Calculated properties

r2SCAN molecular dynamics predicts that one impact of a neutral 25 eV He atom on bare W(100) (incident along the normal, on a line that passes 1.45 Å from W at the top and 1.70 Å from W at the top, slab at 0 K) (remark: not checked against measurements; one trajectory, not a mean) has a number of the slab's bonds left broken between the atoms that remain, after relaxing of 0.00.